Calculated properties

1. intermetallic IrAl (space group Pm3̄m), Cr substituting for Al at the (110) antiphase boundary, 1/2[11̄1] translation, with the structure then moved off ideal parallel to the fault plane: r2SCAN meta-GGA (remark: not checked against measurements) E_seg at the site nearest the fault plane, negative for binding 0.119 eV, E_seg at the most stable site near the fault, negative for binding -0.034 eV
2. hafnium zirconium oxide HfZrO₄ (space group Pc), Ti-H pair (Ti_Hf–Hᵢ), polar orthorhombic structure, Hf and Zr in alternate (001) atomic planes, charge -3, spin quantum number 1, close to C1 point symmetry: r2SCAN on HSE06 geometries total hydrogen spin population 0.02 electrons, total hafnium spin population 0.04 electrons, total oxygen spin population 0.23 electrons, total titanium spin population 1.57 electrons, total zirconium spin population 0.14 electrons
3. BaTiO3 (space group P4mm), cleavage on the (001) plane, tetragonal perovskite structure, cut between atomic planes 1.97 Å apart, with O outermost on one side and Ba on the other: r2SCAN meta-GGA (remark: in r2SCAN the structure is unstable, or nearly so, even before it's strained; may depend on the slab's thickness) decohesion energy for complete rigid separation 3.098 J m⁻²
4. binding of C₂O₄²⁻ to [Sn(C₂O₄)(H₂O)₂] in water to give [Sn(C₂O₄)₂]²⁻ and 2 H₂O, ligand, in any protonation state: oxalate: ωB97M-V/C-PCM//B3LYP-D4 with no outer waters (remark: the same calculation in ωB97M-V/SMD missed its lab check) log K for binding at 25 °C 19.1
5. β-Ga₂O₃, Li-Zn pair (Li_Ga–Zn_Ga), charge-state-specific ground-state geometry: r2SCAN meta-GGA (remark: the pair may not be bound; its two charges lie on unlike sites or axes; not checked against measurements) (−/2−) double acceptor level above the valence band 0.68 eV, pressure coefficient of the energy separation from the VBM up to the (-1/-2) level -8 meV/GPa, ∂(E_CBM − ε(-1/-2))/∂P 53 meV/GPa
6. the reaction Si2Cl6* → SiCl2SiCl3* + Cl* on Si-terminated C54-TiSi2(111) precovered with 1.7 C6H6 per nm², 1.82 nm² cell: RPBE//rev-vdW-DF2 (remark: the reactant is unbound in this method, so this means little) activation energy from the adsorbed reactant 0.80 eV
7. a 2-atom Au cluster on bare InP(110), unreacted with the surface: GGA-PBEsol (remark: the same calculation in r2SCAN+rVV10 missed its lab check) E(heaped or upright) − E(flat-lying) 1.63 eV
8. Pb2ZrTiO6 (space group R3m), Fe on Ti's site: DD-RSH-CAM dNN(Fe–O) at q = +1 1.95 Å, off-centre displacement of the Fe atom at charge +1 0.25 Å, dNN(Fe–O) at q = 0 1.97 Å, off-centre displacement of the Fe atom at charge 0 0.19 Å, dNN(Fe–O) at q = -1 1.96 Å, off-centre displacement of the Fe atom at charge -1 0.05 Å
9. unsaturated bond on a Si atom bonded to three C atoms, close to the interface of Al₂O₃ on 4H-SiC(0001), 0.8 Å into the 4H-SiC from interface 1, the Si face, (0001), of 4H-SiC against Al2O3, total charge 0, reaction: Si• + NH3 → Si-NH2 + H: HISS (remark: one path at one site in one model; an end point may not be fully relaxed; the path dips below its start; not checked against measurements) reaction energy -0.39 eV
10. niobium nitride Nb₂N (space group P3̄1m), Sn interstitial defect: r2SCAN meta-GGA (remark: not checked against measurements; a lower, disordered structure isn't counted; it pushes an atom of N off its site) Sn defect formation energy (reference: elemental bulk Sn) 8.23 eV
11. zircon (ZrSiO₄), Br interstitial defect, at the global minimum of its migration energy profile: HSE06 hybrid DFT (remark: a rival form or path lies close; not checked against measurements) relaxation volume in charge state +1 with the Fermi level at the valence band maximum 15.3 Å3, relaxation volume at charge +1, Fermi level at the bottom of the conduction band 19.7 Å3
12. AlSb (F-43m) with 6.25% of the Al atoms replaced by Be (1.1×10²¹ cm⁻³), neutral dopants in a periodic supercell, lattice constants fixed at the undoped r2SCAN+rVV10 values, without SOC: TASK on r2SCAN geometries (remark: the same calculation in HSE06 missed its lab check) computed bandgap shift of the undoped host with the same number of holes and a uniform compensating background 0.039 eV, hole optical effective mass (undoped host, same hole concentration, jellium background) 0.438 m₀, unscreened plasmon energy of the undoped host at matched hole density in a homogeneous neutralizing background 1.84 eV